DFT results

formula	symmetry	system	method	result
YNaGeO4	Pnma	-	r2SCAN	electronic permittivity 3.07; ionic permittivity 5.31; refractive index 1.75; birefringence 0.044; reflectance below the gap 0.075; electronic polarisability 9.43 Å³ per formula unit
Be2(AsO4)(OH)·2H2O	P21/c	-	r2SCAN+rVV10	isochoric specific heat at 298 K 0.900 J/(g K)
LaCr3B4O12	R32	-	r2SCAN+U and HSE06	strongest infrared line 1187 cm-1; strongest infrared line's intensity 7652 km/mol; total infrared intensity 21112 km/mol; highest polar longitudinal frequency 1451 cm-1
ordered Cd0.5Zn0.5S	P-4m2	holes in the valence band	r2SCAN with spin–orbit coupling	highest power factor over relaxation time (300 K) 13 ×10¹⁰ W/(m K² s); highest power factor over relaxation time (600 K) 44 ×10¹⁰ W/(m K² s); highest power factor over relaxation time (900 K) 78 ×10¹⁰ W/(m K² s)
CaCrO5P	C2/c	-	r2SCAN+U	vibrational free energy (50 K) 86 meV/atom; vibrational free energy (100 K) 85 meV/atom; vibrational free energy (200 K) 78 meV/atom; vibrational free energy (298 K) 65 meV/atom; vibrational free energy (600 K) -8 meV/atom; vibrational free energy (1000 K) -157 meV/atom
InLaO3	P21/m	at 300 K	r2SCAN	median speed (heat carriers along the worst direction) 1.6 km/s; median lifetime (heat carriers along the worst direction) 16 ps
AlZnGd3S7	P63	at 600 K	r2SCAN	frequency below which heat is carried (50%) 36 cm-1; frequency below which heat is carried (90%) 92 cm-1
FeRbF4	Pbcm	-	r2SCAN+U and HSE06	highest polar longitudinal frequency 652 cm-1